First-principles data

pair of neutral He and Mo atoms in vacuum, lowest electronic state found, relative to the separate atoms / scalar-relativistic LDA (remark: not checked against measurements) / E_int at R = 0.7 Å: 72.02 eV / E_int at R = 0.8 Å: 44.95 eV / E_int at R = 0.9 Å: 28.77 eV / E_int at R = 1 Å: 18.51 eV / E_int at R = 1.1 Å: 11.84 eV / E_int at R = 1.2 Å: 7.608 eV
amorphous indium zinc oxide with an atomic In:Zn ratio of 1:5, In atom (with a share of the trapped electrons; neighbours O at 2.13, 2.14, 2.14 and 2.21 Å; nearest metal Zn at 2.66 Å; 2.18 Å from the defect) at an O vacancy (charge 0; the missing O was bonded to 1 In and 3 Zn; nearest metals Zn at 1.6 Å, Zn at 1.7 Å, In at 2.2 Å, Zn at 2.6 Å and Zn at 3.1 Å) / DFT (r2SCAN) (remark: a learned potential made the glass) / increase in s-electron count within the atomic sphere relative to the same atom without the defect: 0.06
Σ67 (337)[1-10] symmetric tilt grain boundary in diamond-cubic C / DFT (r2SCAN) (remark: a lower structure may exist) / smallest C-C interatomic spacing: 1.45 Å
3C-SiC (#216), B interstitial, charge +1 / DFT-PBEsol (remark: from a small supercell, whose images affect the defect strongly) / boron–carbon distance for the 3 closest carbon neighbors: 1.68 Å / stretching force constant between boron and each of its 3 nearest carbon atoms: 6.7 eV/Å² / boron–silicon distance for the 3 closest silicon neighbors: 2.00 Å / stretching force constant between boron and each of its 3 nearest silicon atoms: 9.5 eV/Å²
NiPdGe (#129), r2SCAN structure / hybrid DFT (HSE06) / ⟨v_F⟩: 8.44 ×10⁵ m/s
amorphous mixed oxide of indium, gallium and zinc in the atomic proportions 1:3:2, O atom (of a hydroxyl; neighbours Ga at 1.97 Å (which has 4 O), Zn at 2.00 Å (4 O), Zn at 2.08 Å (4 O); H at 1.013 Å; 1.01 Å from the defect) at interstitial H (charge +1; as a hydroxyl; nearest metals Ga at 2.5 Å, Zn at 2.6 Å, Zn at 2.6 Å, Zn at 2.7 Å and Zn at 2.7 Å) / r²SCAN ΔSCF (remark: a learned potential made the glass; without the cell's charged background, about 0.2 eV higher per unit of positive charge) / O 1s XPS binding energy shift vs. the mean over O atoms in the defect-free film: 1.64 eV
cubic BAs (#216), P substitutional on B, charge +1, 1 unpaired electron / DFT (r2SCAN) (remark: rough, as its electronic state depends on the k-points) / minimum phosphorus–arsenic separation r_min: 2.30 Å / radial force constant of the shortest P–As pair: 10.1 eV/Å² / P–As distance (2nd to 4th nearest As atoms): 2.33 Å / k_stretch(P–As) for the 2nd–4th closest As atoms to P: 5.4 eV/Å²
InGaZnO4 (#10), oxygen–indium divacancy, with its cations ordered, in its lowest form at each charge / DD-r²SCAN (remark: not checked against measurements) / lowest of the three principal elastic dipole components, charge -1, Fermi level pinned to the VBM (positive = lattice dilation): -2.6 eV / elastic dipole tensor, middle principal component, q = -1, E_F at VBM, positive if the defect expands the lattice: 3.7 eV / maximum principal elastic dipole, charge -1, E_F − E_VBM = 0 (positive for expansion): 6.0 eV
amorphous gallium zinc oxide with an atomic Ga:Zn ratio of 1:5, hydroxyl's O at interstitial H (charge -1; with two electrons trapped on metals) / r²SCAN ΔSCF (remark: a learned potential made the glass; without the cell's charged background, about 0.2 eV higher per unit of positive charge; some sites may ionize in a larger cell; most sites include a lasting rearrangement of the glass; most sites are probably less stable than at charge +1) / mean shift in O 1s core-electron binding energy (ΔCEBE) across 8 sites, measured from the oxygen average in the defect-free film: 1.31 eV / shift in O 1s core-electron binding energy (ΔCEBE) from the O average of the film without defects, minimum of 8 sites: 0.43 eV / O 1s core-level shift (CLS) from the mean O 1s BE of the defect-free film, maximum across 8 sites: 1.95 eV
the second transition state in the aqueous cleavage of the Si-N bond of Si(NH2)3-NH2 (a cluster model of silicon nitride) by NH2O⁻, 3 further explicit waters, etchant at 1 mol/L, associative path; at this point: H transfer / B3LYP-D4/C-PCM / Si–N distance to the leaving group: 1.918 Å / abs(ν_imag): 994 cm-1
near-interface N dangling bond with mixed back bonds (two Si, one Ga) for Si3N4 on polar-oriented GaN, 1.1 Å into the amorphous Si3N4 from interface 1, the Ga face, (0001), of GaN against Si3N4 / hybrid DFT (HSE06) (remark: one site in one model; this method missed its lab check) / isotropic HFCC (14N) of the atom with the largest spin population, charge state 0: 38.7 MHz
hydroxylated monoclinic HfO2(001) with 7.6×10¹⁴ bridging OH/cm², after adsorbing 5.7×10¹⁴ HF/cm², 1.05 nm² cell / r²SCAN+rVV10 (remark: a rebuilt layer, which a real surface needn't reach; from a provisional projection) / mean ICOHP of the intact Hf–O back bonds before modification, for surface Hf bonded to 1 F of the added atoms: -4.66 eV / final-state average ICOHP of the unbroken back bonds to O of surface Hf atoms having 1 added F neighbours: -4.27 eV
reaction AlH2(acac)* → AlH(acac)* + H* on Al/Rh-terminated RhAl(110), acac: acetylacetonate / harmonic transition-state theory on optB88-vdW//rev-vdW-DF2 (remark: the same calculation in rev-vdW-DF2 missed its lab check on barriers) / log₁₀ of the forward rate constant k_f (s⁻¹) at 200 °C: 13.0 / log₁₀ of the forward rate constant k_f (s⁻¹) at 300 °C: 13.0 / log₁₀ of the forward rate constant k_f (s⁻¹) at 400 °C: 13.0 / 300 °C reverse rate constant per site at unit coverages, log10(k/s⁻¹): 12.6 / log10 of the reactive sticking coefficient at 300 °C: 0.0
reaction Ni(acac)* → Ni(CH3C(O)CHC(CH2)O)* + H* on Si-terminated NiSi2(111), acac: acetylacetonate / RPBE//rev-vdW-DF2 (remark: this method puts whole depositions too far uphill) / ΔE_rxn (species adsorbed separately): 0.00 eV
CH3CCH adsorbed on the nitrogen-terminated (10-11) face of epsilon-phase TaN / rev-vdW-DF2 / minimum adsorbate–surface C–Ta distance: 2.14 Å / minimum adsorbate–surface H–Ta distance: 2.20 Å / r_max(C–H), adsorbate-internal bonds: 1.14 Å / length of the longest C-C bond within the adsorbed species: 1.52 Å
bare TiN(100) versus amorphous Si3N4 with 4.3 NH2 and 4.3 NH per nm², initial uptake of RuO4 after the inhibitor benzenethiol (100 Pa; a layer with a one-molecule gap in each cell wherever it stays), precursor at 10 Pa / transition-state theory on r²SCAN+rVV10 (no better than guessing on published processes) (remark: this method missed its lab check on sticking probabilities; first steps on ideal surfaces, not a film's selectivity; one patch of a glass that a learned potential made; the limits are for a further step that takes 1 s or no time; the slab has a lower form; this approach missed its lab check on selectivity; uptake on TiN(100) is rough) / lower bound on log10 of the TiN(100):Si3N4 uptake-rate ratio at 150 °C: 7.5 / lower bound on log10 of the TiN(100):Si3N4 uptake-rate ratio at 250 °C: 6.9 / lower bound on log10 of the TiN(100):Si3N4 uptake-rate ratio at 350 °C: 6.4 / log10 of the TiN(100)/Si3N4 uptake rate ratio, upper limit, at 150 °C: 10.4 / log10 of the TiN(100)/Si3N4 uptake rate ratio, upper limit, at 250 °C: 9.2 / log10 of the TiN(100)/Si3N4 uptake rate ratio, upper limit, at 350 °C: 8.4
a-Si3N4 with 4.3 NH2/nm² and 4.3 NH/nm², reaction N-H* + Ti(NMe2)4 → N-Ti(NMe2)3* + HNMe2 (Ti(NMe2)4 = tetrakis(dimethylamido)titanium) at a full inhibitor layer of acetylacetone (enol) (bound by Hacac + NH2* → C5H7O2* + NH3; 3.4 per nm²), 1.16 nm² cell / ωB97M-V//r²SCAN+rVV10 (remark: not checked against measurements; from a constrained structure, not a true saddle; its edge-sharing tetrahedra may be unusually reactive; one patch of a glass that a learned potential made; the slab has a lower form) / ΔE_TS (vs. separated reactants): 6.29 eV / reaction barrier from the adsorbed state: 7.11 eV / inhibitor-induced shift in transition-state energy (inhibited minus uninhibited surface, each at its best site): 6.63 eV
reaction Co(Cp)* + H* → Co* + CpH* on Co/Si-terminated CoSi(100) / r²SCAN+rVV10//rev-vdW-DF2 (remark: this method puts whole depositions too far uphill; the energy of spin polarization is rev-vdW-DF2's; the slab's lower magnetic state isn't used) / ΔE_rxn (species adsorbed separately): 1.79 eV
gas-phase reaction CH3NHCH2CH2N(CH3)CH3 → CH3N(CH2)CH3 + CH3NHCH2 / optB88-vdW//PBE0-D3(BJ) (remark: not checked against measurements) / reaction enthalpy at 298 K: 268.9 kJ mol⁻¹
Ni(111) with adsorbed BOC(CH3)(CHC(CH3)(O)) / r²SCAN+rVV10//rev-vdW-DF2 (remark: the same calculation in rev-vdW-DF2 missed its lab check; some starts fell apart, so it may be short-lived) / energy of formation from BH3(g), H2O(g), CH4(g) and H2(g): 3.09 eV
CH3C(C)CCH2(ads) → CH3CC(ads) + CH2C(ads) on Ru(0001) / r²SCAN+rVV10//rev-vdW-DF2 (remark: the same calculation in rev-vdW-DF2 missed its lab check) / E_TS − E_IS, with the adsorbed reactant as initial state: 0.91 eV
gas-phase reaction [VH4]2 → 2 VH4 / a collision-limit estimate on ωB97M-V//PBE0-D3(BJ) (remark: not checked against measurements; unsure, as CCSD(T) disagrees; a species has a lower, rearranged form) / upper limit of log10 k∞ (k∞ in s⁻¹) at 200 °C: -8.0 / upper limit of log10 k∞ (k∞ in s⁻¹) at 300 °C: -3.5 / upper limit of log10 k∞ (k∞ in s⁻¹) at 400 °C: -0.4
the fcc Cu(111) / about 10 Å of melt-quenched W5Si3 / fcc Cu(111) junction, mean of 3 small samples, listed from the bottom up, close-packed rows parallel, the two leads twinned / DFT (r2SCAN) (remark: this method missed its lab check; a learned potential made the glass) / rigid W_sep at the weakest rigid cut: 3.05 J/m^2 / relaxed W_sep at the weakest rigid cut: 2.71 J/m^2
dissociative attachment process e + GeBr3 → Br + GeBr2⁻ in the gas phase / PBE0-D3(BJ)//ωB97X-D3(BJ) (remark: not checked against measurements) / thermodynamic threshold (T = 0 K): -0.04 eV
substitutional O at the Ti site 0.2 Å below the Si/Ti-terminated Ti5Si3(0001) surface, O relaxes off the site / RPBE on rescaled rev-vdW-DF2 geometries (remark: the same calculation in rev-vdW-DF2 missed its lab check on pure metals; reference state: metastable, as the impurity lies lower away from the site) / ΔE_seg (this site minus the equivalent site at 5.1 Å depth): -1.58 eV
Al/Ni-terminated Cmmm Ni5Al3(001) with a flat, clean surface, cut with its top layer 1.86 Å above the next (Al/Ni) layer, termination variant 1, primitive surface cell, with the a axis shorter than b / DFT (r2SCAN) / top-layer relaxation (negative inward): -1.0 %
Hf in place of Al at the 180° domain wall on (21-30) in wurtzite AlN, an IDB* with a kink every 2½ cells, whose step moves those kinks, at -2% biaxial strain across the polar axis, charge +1, one defect per 81 Å² of wall / LDA on r²SCAN+rVV10 geometries (remark: not checked against measurements) / DW migration barrier, defect-free, same wall area: 1.209 eV
HF attack on a Si(OSiH3)2(OH)-OSiH3 cluster representing SiO2 with Si–O bond rupture in aqueous medium, 3 further explicit waters, etchant at 1 mol/L, associative path / ωB97M-V/SMD//B3LYP-D4 (remark: this method missed its lab check; in ωB97M-V/SMD it lies below a neighboring minimum, so is no barrier from that side) / Gibbs free energy of the second transition state (H transfer) relative to the separated reactants at 25 °C: 46.0 kJ mol⁻¹ / ΔG(TS3, Si–O cleavage) vs. separated reactants at 25 °C: 41.7 kJ mol⁻¹
clean (100) surface of germanium with p(2×2) ordering of buckled dimers, Ga atom (in C2H6Ga; bonded to 2 C, and to Ge of the surface) of reacted GaMe3 (split into C2H6Ga (on Ge) and CH3 (on Ge)), coverage 0.78 per nm² / PBEsol ΔSCF on r²SCAN+rVV10 geometries (remark: its lab check passed, but had no case like this; its calibration, in a metal, may not carry over; other products may be lower) / Ga 2p3/2 core-level binding energy (CLBE, from the surface's pre-adsorption vacuum level, aligned to one measured peak): 1121.61 eV
W(110) (clean surface), N atom (bonded to 4 W of the surface) of adsorbed atomic N, coverage 0.88 per nm² / r²SCAN on r²SCAN+rVV10 geometries / net Bader charge of the nitrogen atom in the ground state: -1.33 e / final-state partial charge on N from Bader analysis, including the charge of the core hole: -1.20 e / change in adsorbate Bader electron population from the ground state to the core-hole state (overestimates electron transfer): 0.87
surface-bound CH3O on the mixed Hf/N-terminated (100) plane of HfN, 1.03 nm² cell / rev-vdW-DF2 (remark: the program warned about an electronic state) / Φ(θ = 9.7 nm⁻²): 3.48 eV / average Bader charge per adsorbate at a coverage of 9.7 nm⁻²: -0.58 e
[Ge(H2SiO4)(OH)4]2- in aqueous media, trigonal bipyramidal, singlet, ligand bound by 1 O, protonated at O ×2; ligand, in any protonation state: silicate / ωB97M-V/SMD//B3LYP-D4 with 12 explicit outer waters / total outer-water charge (IAO): -0.47 e